Calculated properties

crystal; symmetry; theory; calculated band gap [eV]
C3H5N13O2; C2/c; HSE06; 4.58
Cs2YPu3O12; C2/m; HSE06; 2.20
La5OP4; I4; r2SCAN+rVV10; 0.00
Ag7F12Zn; R-3; HSE06; 0.00